{"compound": "gas-phase addition MoO2(acac)2 + NH3 → MoO(acac)2(NH2)(OH)", "system": "acac: acetylacetonate", "method": "PBE0-D3(BJ)//ωB97X-D3(BJ)", "remark": "not checked against measurements", "activation enthalpy at 298 K relative to the separated reactants on the singlet surface [kJ mol⁻¹]": 127.1}
{"compound": "one W atom filling a monovacancy 2.1 Å beneath the Ru(0001) surface", "method": "rev-vdW-DF2", "vertical offset of W above the highest atoms of the clean substrate [Å]": -2.01, "off-centre displacement of the tungsten atom [Å]": 0.04, "nearest-neighbor W–Ru distance [Å]": 2.58, "partial charge on W from Bader analysis [e]": 0.89, "Δr_max (host atoms) [Å]": 0.04}
{"compound": "H-covered In0.5Ga0.5P(001)-2×2", "system": "band of the bend of PH bonded to Ga, In and P (the higher in wavenumber of 2 such; one mode per cell) at the reacting site before the step PH3(g) + H* → PH2* + H2(g) (at a surface P atom; with one H on each dimer), 1.3 nm² cell", "method": "rev-vdW-DF2", "remark": "not checked against measurements", "absolute IR intensity A per cell (E-field perpendicular to the surface) [km/mol]": 0.1}
{"compound": "decomposition of surface-bound CH2OH to surface-bound HCHO and hydrogen adatom on W(110)", "method": "harmonic transition-state theory on optB88-vdW//rev-vdW-DF2", "remark": "the same calculation in rev-vdW-DF2 missed its lab check on barriers", "log10 of the forward rate coefficient in s⁻¹ at 200 °C": 8.8, "log10 of the forward rate coefficient in s⁻¹ at 300 °C": 9.6, "log10 of the forward rate coefficient in s⁻¹ at 400 °C": 10.1, "log10 of the reverse rate constant in s⁻¹ at 300 °C, per site at unit coverages": -2.0}
{"compound": "the gas-phase ion-pair formation e⁻ + CHBr2 → CHBr⁺ + Br⁻ + e⁻", "method": "CCSD(T)//ωB97X-D3(BJ)", "remark": "not checked against measurements", "thermochemical onset at 0 K [eV]": 8.62}
{"compound": "bare AlN(10-10)", "system": "band of the rock of CH3 bonded to Si (mixed with the rock of CH3 bonded to Al and Si; the 2nd highest in wavenumber of 3 such; 2 modes per cell) at the reacting site after the step SiMe3(NMe2) → SiMe3* + NMe2*, 0.9 nm² cell", "method": "rev-vdW-DF2", "remark": "not checked against measurements; the product may have lower forms", "absolute IR intensity A per cell (E-field perpendicular to the surface) [km/mol]": 1.0}
{"compound": "the reaction CH3N(CH3)CH2CH(CH2)O* → CH3N(CH3)CH2CHCH2* + O* on Al-terminated θ-CuAl2(001)", "method": "harmonic transition-state theory on optB88-vdW//rev-vdW-DF2", "remark": "the same calculation in rev-vdW-DF2 missed its lab check on barriers", "log10 of the reverse rate constant in s⁻¹ at 300 °C, per site at unit coverages": -0.4}
{"compound": "an O vacancy in amorphous In-Zn oxide (In:Zn = 1:5)", "system": "mean over sites, Fermi level at the conduction band minimum, against ½O2", "method": "r2SCAN", "remark": "a learned potential made the glass; not checked against measurements; some of its traps are shallow in r2SCAN, and may ionise in a larger cell", "energy required to form the defect in charge state 0 [eV]": 3.71}
{"compound": "bare Mo(110)", "system": "ordered monolayer of the phosphonic acid C6H7O3P (R-PO(OH)2 → RPO3H* + ½ H2, R = phenyl)", "method": "BEEF-vdW on rev-vdW-DF2 geometries", "remark": "this kind of calculation missed its lab check", "most favourable monolayer density in terms of energy per molecule (of 3.58, 4.09 and 4.77) [molecules/nm²]": 4.09}
{"compound": "t-Hf0.5Zr0.5O2 (space group P42/nmc) co-doped with 3.12% Y and 3.12% Sc on cation sites plus 1.56% compensating V_O per O site", "system": "stress-free, one quasi-random Hf15Zr15YScO63 cell", "method": "r2SCAN+rVV10", "remark": "not checked against measurements", "tr(ε_∞)/3": 4.89}
{"compound": "amorphous Ga-Zn mixed oxide with a molar Ga-to-Zn ratio of 5:1", "system": "Ga atom (bonded to 4 O; 3.42 Å from the defect) at an O vacancy holding two H (charge +2; as one H on metal and a hydroxyl; the missing O was bonded to 3 Ga; nearest metals Ga at 1.8 Å, Ga at 1.9 Å, Ga at 2.2 Å, Ga at 3.4 Å and Ga at 3.7 Å)", "method": "LAK on r2SCAN geometries", "remark": "such values missed their lab check; a learned potential made the glass", "quadrupole interaction constant C_Q of the ⁷¹Ga nucleus [MHz]": 25.8}
{"compound": "gaseous AsOI", "system": "name: iodooxoarsenic", "method": "r2SCAN-D4//ωB97X-D3(BJ)", "remark": "not checked against measurements; probably a little low, as the bonds to iodine come out too short", "vertical EA [eV]": 1.69, "vertical photodetachment energy of the anion [eV]": 2.10}
{"compound": "gaseous TiEt", "system": "name: ethyltitanium", "method": "ωB97M-V//ωB97X-D3(BJ)", "Ti 4s contribution to the orbital occupied by the extra electron at the optimized anion geometry [%]": 70, "Ti 3d contribution to the orbital occupied by the extra electron at the optimized anion geometry [%]": 6, "contribution from outside the free atoms' occupied shells to the extra electron's orbital in the optimised anion [%]": 18, "rms radius of the added electron's orbital at the anion equilibrium geometry [Å]": 2.8}
{"compound": "the gas-phase dissociative ionization e⁻ + MnI(CO) → MnI⁺ + CO + 2 e⁻", "method": "PBE0-D3(BJ)//ωB97X-D3(BJ)", "remark": "not checked against measurements", "thermochemical onset at 0 K [eV]": 8.32}
{"compound": "single In atom on unsupported 1H-phase MoSe2 monolayer with one Mo atom removed", "system": "where it lands, in a periodic sheet of 80 atoms", "method": "HSE06+rVV10 on r2SCAN+rVV10 geometries", "E_HOMO − E_vac (atom side) [eV]": -5.71, "ε_LUMO relative to E_vac on the atom's side [eV]": -4.60}
{"compound": "amorphous In-Ga-Zn oxide (In:Ga:Zn = 1:1:4)", "system": "O atom (neighbours Ga at 1.83 Å (which has 4 O), Zn at 1.92 Å (4 O), Zn at 1.98 Å (4 O)), defect-free, quenched sample 2", "method": "r2SCAN", "remark": "not checked against measurements; a learned potential made the glass", "initial-state O 1s core-level binding energy shift relative to the O average in the defect-free film [eV]": -0.12}
{"compound": "substrate-free Hf0.5Zr0.5O2 film with a thickness of 8 cation layers, cut parallel to the (101) plane of the polar Pca21 crystal", "system": "polar axis c, Hf and Zr in alternate planes, 1×2 cell, with 1 × (F⁻ added on the positive face and O replaced by F on the negative face) per 74 Å² cell", "method": "r2SCAN+rVV10", "remark": "not checked against measurements", "cation Bader charge averaged over cation layer 7 (layer 1 at the positive polar face) [e]": 2.67, "cation Bader charge averaged over cation layer 8 (layer 1 at the positive polar face) [e]": 2.61}
{"compound": "one Sb atom on free-standing monolayer 1H-WS2 with a vacancy of one W and three of its S neighbours (cut from the upper face)", "system": "where it lands from above", "method": "r2SCAN+rVV10", "remark": "this method missed its lab check", "atom height above the monolayer mid-plane [Å]": 1.80}
{"compound": "aqueous conversion of [Co(C3H5O3)(H2O)5]⁺ (octahedral, quartet, ligand bound by 1 carboxyl O, protonated at alcohol O) to [Co(C3H5O3)(H2O)3]⁺ (trigonal bipyramidal, quartet, ligand bound by 1 alcohol OH and 1 carboxyl O, protonated at coordinated alcohol O)", "system": "balanced by liquid water; ligand, in any protonation state: L-lactate", "method": "LC-ωPBE-D3(BJ)/SMD//B3LYP-D4 with no outer waters", "remark": "not checked against measurements", "standard Gibbs energy change (ΔG°, 25 °C) [kJ mol⁻¹]": -2.9}
{"compound": "Si–O bond cleavage in Si(OSiH3)(OH)2-OSiH3 (SiO2 cluster model) by HF with HCl in aqueous solution", "system": "3 further explicit waters, etchant at 1 mol/L, its parts already together, associative path", "method": "PBE0-D3(BJ)/SMD//B3LYP-D4", "remark": "this method missed its lab check", "effective activation Gibbs energy at 25 °C (maximum rise above the lowest preceding minimum, reactants included) [kJ mol⁻¹]": 65.2, "decadic logarithm of the Eyring–Polanyi rate per bond in s⁻¹ at 25 °C with the pre-formed etchant complex at 1 mol dm⁻³": 1.4}
{"compound": "Mg-substituted polar orthorhombic ZrO2 with Mg on 3.12% of cation sites and 1.56% of the O sites vacant to compensate it", "system": "(111) film at -2% biaxial strain, one quasi-random Zr31MgO63 cell, single domain, axis 1 the long one and 3 along the polarization as counted from fluorite", "method": "LDA", "remark": "not checked against measurements", "elastic stiffness C11 [GPa]": 420, "elastic stiffness C22 [GPa]": 394, "elastic stiffness C33 [GPa]": 367, "elastic stiffness C23 [GPa]": 137, "elastic stiffness C13 [GPa]": 145, "elastic stiffness C12 [GPa]": 185}
{"compound": "gas-phase electron-impact dissociative ionization e + InFI → InF⁺ + I + 2e", "method": "r2SCAN-D4//ωB97X-D3(BJ)", "remark": "not checked against measurements", "thermochemical onset at 0 K [eV]": 10.82}
{"compound": "gaseous ZnEtF⁻", "system": "doublet, anion of: ethylfluorozinc", "method": "ωB97X-D3(BJ)", "remark": "the ion is at best metastable", "net Hirshfeld charge on the Zn atom [e]": -0.06, "charge on the ethyl moiety from Hirshfeld population analysis [e]": -0.44, "net Hirshfeld charge on the F atom [e]": -0.50, "Hirshfeld spin density on Zn": 0.77, "spin population (Hirshfeld) of the ethyl fragment": 0.19, "Hirshfeld spin density on F": 0.04}
{"compound": "α-cristobalite SiO2(101) with 4.9 single silanols per nm²", "system": "etch step (*O)3SnF + HF(g) + H2O(g) → (*O)2SnF2···*OH + H2O(g) (HF adding across the Sn-O back bond, with H2O as the proton's relay; Sn in place of the reacting Si atom), 1.63 nm² cell", "method": "r2SCAN+rVV10", "calculated HOMO–LUMO gap of the thin slab before the step, including surface states [eV]": 4.97, "calculated E_g (thin slab with surface states, after the step, any gaseous product desorbed) [eV]": 4.84}
{"compound": "freestanding HfO2 membrane with (110) faces and 6 cation layers, derived from the tetragonal P42/nmc polymorph", "system": "indexed on a 3.6 × 3.6 × 5.2 Å cell, with 4 H2O taken up on each face per 26 Å² cell", "method": "r2SCAN on r2SCAN+rVV10 geometries", "remark": "the same calculation in r2SCAN+rVV10 missed its lab check", "γ_surf (mean of both faces, relative to the crystal and free H2O at 0 K) [J/m^2]": -1.09}
{"compound": "CH3CN adsorbed on Cu(111)", "method": "optB88-vdW//rev-vdW-DF2", "remark": "the same calculation in rev-vdW-DF2 missed its lab check", "adsorption energy E_ads (negative = bound) [eV]": -0.50, "energy of formation from CH4(g), NH3(g) and H2(g) [eV]": 2.80}
{"compound": "amorphous In-Zn mixed oxide with a molar In-to-Zn ratio of 1:3", "system": "O atom (bonded to 4 Zn; 2.55 Å from the defect) at interstitial H (charge -1; as H on metal; nearest metals Zn at 1.7 Å, Zn at 1.7 Å, Zn at 2.6 Å, Zn at 2.6 Å and Zn at 2.7 Å)", "method": "HSE06 on r2SCAN geometries", "remark": "such values missed their lab check; a learned potential made the glass; usually not the lowest form at this charge", "¹⁷O QCC (C_Q) [MHz]": -1.34}
{"compound": "vacant O site in amorphous In–Ga–Zn oxide (In:Ga:Zn = 5:1:3)", "system": "mean over sites, Fermi level at the conduction band minimum, against ½O2", "method": "HSE06 (relaxed in HSE06)", "remark": "a learned potential made the glass; not checked against measurements; some of its traps are shallow in r2SCAN, and may ionise in a larger cell", "energy required to form the defect in charge state 0 [eV]": 3.40}
{"compound": "gaseous CH2C(OH)CHCO", "system": "10 Pa in 100 Pa of N2", "method": "unimolecular rate theory on ωB97M(2)//PBE0-D3(BJ)", "remark": "the same calculation in ωB97M-V missed its lab check on main-group rates; faster routes may be missing; the fastest channel needs a change of spin, so may be far slower; a species has a lower, rearranged form", "log10(k_max / s⁻¹) for total one-step unimolecular decomposition at 100 °C, with k_max an upper bound": -21.8, "log10(k_max / s⁻¹) for total one-step unimolecular decomposition at 200 °C, with k_max an upper bound": -13.3, "log10(k_max / s⁻¹) for total one-step unimolecular decomposition at 300 °C, with k_max an upper bound": -7.8, "log10(k_max / s⁻¹) for total one-step unimolecular decomposition at 400 °C, with k_max an upper bound": -4.0, "T(k_tot,upper = 0.01 s⁻¹) for one-step unimolecular decomposition [°C]": 475}
{"compound": "gaseous Rh(CO)3(NO)⁺", "system": "doublet, cation of: tricarbonyl(nitrosyl)rhodium", "method": "ωB97X-D3(BJ)", "net Hirshfeld charge on the Rh atom [e]": 0.30, "minimum Hirshfeld fragment charge of one carbonyl ligand [e]": 0.15, "maximum Hirshfeld partial charge among the CO ligands [e]": 0.17, "Hirshfeld charge on the nitrosyl ligand [e]": 0.21, "Hirshfeld spin density on Rh": 0.10, "minimum Hirshfeld spin population of an individual coordinated CO": 0.01}
{"compound": "the reaction HCO* → CH* + O* on Si-terminated CoSi2(111)", "method": "harmonic transition-state theory on rev-vdW-DF2", "remark": "this method missed its lab check on barriers", "log10 of the forward rate coefficient in s⁻¹ at 200 °C": 2.4, "log10 of the forward rate coefficient in s⁻¹ at 300 °C": 4.2, "log10 of the forward rate coefficient in s⁻¹ at 400 °C": 5.5, "log10 of the reverse rate constant in s⁻¹ at 300 °C, per site at unit coverages": 7.2}
{"compound": "amorphous HfF4", "system": "reaction Hf* + F* + SiBr4(g) → HfBr* + SiFBr3(g) at a top Hf atom (originally bonded to 6 F), 1.39 nm² cell", "method": "r2SCAN+rVV10", "remark": "not checked against measurements; one site of one small amorphous model", "reaction energy for uptake of the ligand [eV]": -0.38}